| Formula | Space group | Case | Method | Tr(κ_L)/3 at 300 K from DFT (r2SCAN) and the Boltzmann transport equation [W m-1 K-1] | Lattice thermal conductivity along the least conductive direction at 300 K (BTE, r2SCAN) [W m-1 K-1] | κ_L anisotropy (max/min) at 300 K from the r²SCAN phonon BTE | Average frequency-normalised phonon linewidth at 300 K (Boltzmann transport, r2SCAN) [%] | Ratio of coherence conductivity κ_c to total lattice thermal conductivity κ_L at 300 K (BTE with the r2SCAN functional) [%] |
|---|---|---|---|---|---|---|---|---|
| YBi2O4Cl | P4/mmm | temperature: 300 | Boltzmann equation in r2SCAN+rVV10 | 9.03 | 1.90 | 6.63 | 2.3 | 3 |